Calculated properties

Mg5CdTeS2Se3 (space group #25) was studied in HSE, where its mean Te–neighbor distance (6 nearest neighbors) equals 2.857 angstrom.
Within r2SCAN+rVV10, Ca3Al2GaSi2TaO14 (space group #5) is found to have a calculated E_gap of 5.08 eV.
NbRhSi (space group #216) was studied in GGA-PBEsol (remark: without LO-TO splitting), where its maximum zone-center phonon frequency (no LO-TO splitting) equals 294 cm^-1.
GaIn4As3P2 (space group #160) (at 1 GPa) was studied in GFN1-xTB (tight binding), where its lowest ω_opt(Γ) (< 0 if imaginary) equals 11.05 cm^-1.